Relaxed structures from a DFT study of atomic O adsorbed on Rh(111) precovered with 11.9 F per nm²

They can include metastable forms and reference structures, such as a clean host or a free molecule. Learned potentials proposed many of the starting structures, and made any amorphous part.

A slab (F12ORh64), relaxed in rev-vdW-DF2 with the first 32 atoms held:
77
Lattice="10.7803 0 0 -5.3901 9.336 0 0 0 22.5" pbc="T T F"
Rh 0 1.556 6
Rh 2.695 1.556 6
Rh 5.39 1.556 6
Rh 8.085 1.556 6
Rh -1.347 3.89 6
Rh 1.347 3.89 6
Rh 4.043 3.89 6
Rh 6.738 3.89 6
Rh -2.695 6.224 6
Rh 0 6.224 6
Rh 2.695 6.224 6
Rh 5.39 6.224 6
Rh -4.043 8.558 6
Rh -1.348 8.558 6
Rh 1.348 8.558 6
Rh 4.043 8.558 6
Rh 1.347 0.778 8.2
Rh 4.043 0.778 8.2
Rh 6.738 0.778 8.2
Rh 9.433 0.778 8.2
Rh 0 3.112 8.2
Rh 2.695 3.112 8.2
Rh 5.39 3.112 8.2
Rh 8.085 3.112 8.2
Rh -1.347 5.446 8.2
Rh 1.347 5.446 8.2
Rh 4.043 5.446 8.2
Rh 6.738 5.446 8.2
Rh -2.695 7.78 8.2
Rh 0 7.78 8.2
Rh 2.695 7.78 8.2
Rh 5.39 7.78 8.2
Rh -0.006 0.015 10.319
Rh 2.672 0.002 10.354
Rh 5.354 0.013 10.409
Rh 8.071 0.033 10.376
Rh 1.312 2.338 10.37
Rh 4.007 2.359 10.404
Rh 6.686 2.365 10.407
Rh 9.387 2.366 10.414
Rh -0.026 4.665 10.398
Rh 2.672 4.673 10.373
Rh 5.364 4.708 10.37
Rh 8.05 4.701 10.407
Rh -4.054 7.03 10.361
Rh -1.363 7.02 10.416
Rh 1.333 7.009 10.433
Rh 4.015 7.037 10.374
Rh 0.003 1.536 12.503
Rh 5.355 1.531 12.532
Rh 2.661 1.552 12.505
Rh 1.356 3.828 12.517
Rh 3.988 3.898 12.534
Rh 6.723 3.914 12.54
Rh 5.389 6.266 12.483
Rh -4.037 8.572 12.534
Rh 4.09 8.585 12.491
Rh 8.085 1.552 12.555
Rh -1.292 3.866 12.602
Rh -2.689 6.229 12.561
Rh 0.006 6.175 12.631
Rh 2.744 6.194 12.633
Rh -1.329 8.552 12.59
Rh 1.409 8.577 12.619
O 1.355 7.009 13.757
F 9.998 0.468 14.135
F 5.496 3.022 14.079
F 7.202 5.127 14.141
F 4.626 0.445 14.179
F 7.279 0.455 14.203
F 1.926 0.754 14.186
F 8.63 2.798 14.165
F -0.803 5.152 14.213
F 3.681 5.207 14.207
F 5.706 7.378 14.157
F -2.2 7.514 14.166
F 1.409 3.669 14.415

A slab (F12ORh64), relaxed in rev-vdW-DF2 with the first 32 atoms held:
77
Lattice="10.7803 0 0 -5.3901 9.336 0 0 0 22.5" pbc="T T F"
Rh 0 1.556 6
Rh 2.695 1.556 6
Rh 5.39 1.556 6
Rh 8.085 1.556 6
Rh -1.347 3.89 6
Rh 1.347 3.89 6
Rh 4.043 3.89 6
Rh 6.738 3.89 6
Rh -2.695 6.224 6
Rh 0 6.224 6
Rh 2.695 6.224 6
Rh 5.39 6.224 6
Rh -4.043 8.558 6
Rh -1.348 8.558 6
Rh 1.348 8.558 6
Rh 4.043 8.558 6
Rh 1.347 0.778 8.2
Rh 4.043 0.778 8.2
Rh 6.738 0.778 8.2
Rh 9.433 0.778 8.2
Rh 0 3.112 8.2
Rh 2.695 3.112 8.2
Rh 5.39 3.112 8.2
Rh 8.085 3.112 8.2
Rh -1.347 5.446 8.2
Rh 1.347 5.446 8.2
Rh 4.043 5.446 8.2
Rh 6.738 5.446 8.2
Rh -2.695 7.78 8.2
Rh 0 7.78 8.2
Rh 2.695 7.78 8.2
Rh 5.39 7.78 8.2
Rh 0.004 0.025 10.378
Rh 5.371 0.001 10.371
Rh 8.107 0 10.391
Rh -1.339 2.339 10.366
Rh 1.348 2.349 10.35
Rh 4.053 2.327 10.415
Rh 6.75 2.324 10.363
Rh -2.672 4.657 10.374
Rh 0.013 4.672 10.38
Rh 2.724 4.67 10.391
Rh 5.416 4.673 10.395
Rh -4.046 7.012 10.414
Rh -1.346 6.97 10.411
Rh 1.369 7.006 10.397
Rh 4.065 7.004 10.439
Rh -2.712 9.311 10.366
Rh -0.026 1.603 12.51
Rh 2.673 1.552 12.493
Rh 8.038 1.558 12.538
Rh 6.722 3.819 12.499
Rh 1.401 3.881 12.5
Rh 5.426 6.196 12.52
Rh -1.382 8.547 12.512
Rh 1.283 8.57 12.496
Rh 5.322 1.496 12.603
Rh -1.319 3.847 12.634
Rh 4.035 3.803 12.56
Rh 0.062 6.267 12.65
Rh 2.641 6.288 12.566
Rh -3.992 8.572 12.552
Rh 3.999 8.6 12.589
Rh -2.709 6.219 12.653
O -1.307 5.456 13.758
F 3.994 5.438 14.029
F 1.648 0.792 14.117
F 5.368 7.939 14.071
F 8.777 0.297 14.2
F 6.175 0.353 14.164
F -0.695 2.609 14.206
F 4.501 2.664 14.225
F 7.342 2.96 14.2
F 6.797 5.781 14.203
F 1.39 6.558 14.249
F 1.609 3.849 14.385
F -1.559 8.384 14.409

A slab (F12ORh64), relaxed in rev-vdW-DF2 with the first 32 atoms held:
77
Lattice="10.7803 0 0 -5.3901 9.336 0 0 0 22.5" pbc="T T F"
Rh 0 1.556 6
Rh 2.695 1.556 6
Rh 5.39 1.556 6
Rh 8.085 1.556 6
Rh -1.347 3.89 6
Rh 1.347 3.89 6
Rh 4.043 3.89 6
Rh 6.738 3.89 6
Rh -2.695 6.224 6
Rh 0 6.224 6
Rh 2.695 6.224 6
Rh 5.39 6.224 6
Rh -4.043 8.558 6
Rh -1.348 8.558 6
Rh 1.348 8.558 6
Rh 4.043 8.558 6
Rh 1.347 0.778 8.2
Rh 4.043 0.778 8.2
Rh 6.738 0.778 8.2
Rh 9.433 0.778 8.2
Rh 0 3.112 8.2
Rh 2.695 3.112 8.2
Rh 5.39 3.112 8.2
Rh 8.085 3.112 8.2
Rh -1.347 5.446 8.2
Rh 1.347 5.446 8.2
Rh 4.043 5.446 8.2
Rh 6.738 5.446 8.2
Rh -2.695 7.78 8.2
Rh 0 7.78 8.2
Rh 2.695 7.78 8.2
Rh 5.39 7.78 8.2
Rh -0.001 0.011 10.322
Rh 2.689 0.007 10.322
Rh 5.37 0.003 10.4
Rh 8.104 0.005 10.399
Rh 1.345 2.318 10.397
Rh 6.734 2.344 10.405
Rh -1.342 2.359 10.407
Rh 4.031 2.354 10.406
Rh -2.707 4.702 10.387
Rh -0.004 4.663 10.393
Rh 2.698 4.664 10.386
Rh 5.398 4.7 10.379
Rh -4.043 7.037 10.371
Rh -1.348 7.021 10.398
Rh 1.351 7 10.436
Rh 4.044 7.021 10.393
Rh 5.4 1.539 12.497
Rh 8.075 1.541 12.502
Rh 0 1.574 12.522
Rh 2.696 1.569 12.525
Rh 1.351 3.835 12.521
Rh 6.734 3.915 12.501
Rh 5.373 6.25 12.515
Rh -2.678 6.255 12.522
Rh -1.356 8.537 12.54
Rh 4.057 8.535 12.534
Rh -4.044 8.583 12.471
Rh -1.299 3.892 12.578
Rh 3.99 3.89 12.569
Rh -0.007 6.184 12.636
Rh 2.701 6.183 12.629
Rh 1.354 8.588 12.646
O 1.345 7.009 13.774
F 1.375 0.635 14.075
F 4.026 0.787 14.074
F 9.506 0.797 14.077
F 5.341 3.091 14.072
F 8.171 3.085 14.078
F 6.757 5.471 14.071
F -0.862 5.158 14.217
F 3.571 5.157 14.212
F -2.226 7.558 14.17
F 4.94 7.555 14.165
F 6.778 0.439 14.269
F 1.35 3.604 14.418

A slab (F12ORh64), relaxed in rev-vdW-DF2 with the first 32 atoms held:
77
Lattice="10.7803 0 0 -5.3901 9.336 0 0 0 22.5" pbc="T T F"
Rh 0 1.556 6
Rh 2.695 1.556 6
Rh 5.39 1.556 6
Rh 8.085 1.556 6
Rh -1.347 3.89 6
Rh 1.347 3.89 6
Rh 4.043 3.89 6
Rh 6.738 3.89 6
Rh -2.695 6.224 6
Rh 0 6.224 6
Rh 2.695 6.224 6
Rh 5.39 6.224 6
Rh -4.043 8.558 6
Rh -1.348 8.558 6
Rh 1.348 8.558 6
Rh 4.043 8.558 6
Rh 1.347 0.778 8.2
Rh 4.043 0.778 8.2
Rh 6.738 0.778 8.2
Rh 9.433 0.778 8.2
Rh 0 3.112 8.2
Rh 2.695 3.112 8.2
Rh 5.39 3.112 8.2
Rh 8.085 3.112 8.2
Rh -1.347 5.446 8.2
Rh 1.347 5.446 8.2
Rh 4.043 5.446 8.2
Rh 6.738 5.446 8.2
Rh -2.695 7.78 8.2
Rh 0 7.78 8.2
Rh 2.695 7.78 8.2
Rh 5.39 7.78 8.2
Rh 0.01 0.019 10.394
Rh 5.376 0.008 10.414
Rh 8.083 0.011 10.408
Rh 4.069 2.323 10.38
Rh -1.342 2.353 10.361
Rh 1.383 2.354 10.374
Rh 6.738 2.355 10.392
Rh 0.022 4.691 10.37
Rh 2.696 4.66 10.414
Rh 5.38 4.686 10.354
Rh 8.066 4.684 10.379
Rh -1.369 6.988 10.365
Rh 1.328 7.022 10.427
Rh 4.012 7.006 10.392
Rh 6.714 7.014 10.377
Rh -2.696 9.315 10.401
Rh 2.743 1.527 12.517
Rh 0.022 1.59 12.485
Rh 8.136 1.626 12.515
Rh -1.323 3.87 12.477
Rh 4.057 3.901 12.495
Rh 6.773 3.915 12.537
Rh -2.718 6.181 12.549
Rh 5.371 6.222 12.502
Rh -1.355 8.546 12.515
Rh 5.4 1.545 12.582
Rh 1.432 3.824 12.614
Rh -0.027 6.128 12.578
Rh 2.686 6.15 12.645
Rh -4.093 8.607 12.569
Rh 1.359 8.624 12.639
Rh 4.117 8.633 12.647
O 2.742 7.777 13.728
F 5.176 3.182 14.089
F -0.14 7.529 14.1
F -2.767 7.787 14.055
F 6.024 0.583 14.245
F 0.483 2.626 14.166
F 7.462 4.923 14.184
F -0.706 4.961 14.161
F 5.419 8.89 14.246
F 2.191 4.972 14.267
F 2.905 1.391 14.409
F 8.382 1.821 14.396
F 5.133 6.175 14.385

A slab (F12ORh64), relaxed in rev-vdW-DF2 with the first 32 atoms held:
77
Lattice="10.7803 0 0 -5.3901 9.336 0 0 0 22.5" pbc="T T F"
Rh 0 1.556 6
Rh 2.695 1.556 6
Rh 5.39 1.556 6
Rh 8.085 1.556 6
Rh -1.347 3.89 6
Rh 1.347 3.89 6
Rh 4.043 3.89 6
Rh 6.738 3.89 6
Rh -2.695 6.224 6
Rh 0 6.224 6
Rh 2.695 6.224 6
Rh 5.39 6.224 6
Rh -4.043 8.558 6
Rh -1.348 8.558 6
Rh 1.348 8.558 6
Rh 4.043 8.558 6
Rh 1.347 0.778 8.2
Rh 4.043 0.778 8.2
Rh 6.738 0.778 8.2
Rh 9.433 0.778 8.2
Rh 0 3.112 8.2
Rh 2.695 3.112 8.2
Rh 5.39 3.112 8.2
Rh 8.085 3.112 8.2
Rh -1.347 5.446 8.2
Rh 1.347 5.446 8.2
Rh 4.043 5.446 8.2
Rh 6.738 5.446 8.2
Rh -2.695 7.78 8.2
Rh 0 7.78 8.2
Rh 2.695 7.78 8.2
Rh 5.39 7.78 8.2
Rh 0.004 0.014 10.402
Rh 2.679 0.008 10.396
Rh 5.377 0.011 10.388
Rh 8.097 0.018 10.388
Rh 1.338 2.323 10.402
Rh 4.028 2.336 10.394
Rh 6.733 2.346 10.356
Rh 9.422 2.34 10.431
Rh -0.009 4.649 10.388
Rh 2.696 4.655 10.382
Rh 5.393 4.667 10.35
Rh 8.072 4.666 10.357
Rh -1.365 7.007 10.389
Rh 1.349 7.001 10.419
Rh 4.054 7.009 10.382
Rh 6.727 7.013 10.394
Rh 5.354 1.544 12.511
Rh 1.354 3.872 12.529
Rh 4.016 3.871 12.529
Rh 6.727 3.896 12.501
Rh -2.703 6.261 12.509
Rh 5.392 6.257 12.533
Rh -1.362 8.565 12.532
Rh 4.059 8.564 12.529
Rh 2.684 1.547 12.555
Rh 8.093 1.53 12.553
Rh 0.002 1.555 12.562
Rh -1.319 3.897 12.556
Rh -0.026 6.212 12.601
Rh 2.726 6.207 12.593
Rh -4.041 8.572 12.555
Rh 1.343 8.585 12.598
O 1.347 7.002 13.73
F 5.273 2.987 14.085
F 8.216 3.033 14.085
F 3.954 5.518 14.133
F 6.803 5.617 14.088
F 6.913 0.609 14.151
F -1.093 5.358 14.157
F -0.112 1.623 14.441
F 2.808 1.622 14.434
F 1.414 4.058 14.413
F -4.047 8.431 14.434
F 3.921 8.433 14.414
F -1.199 8.47 14.419
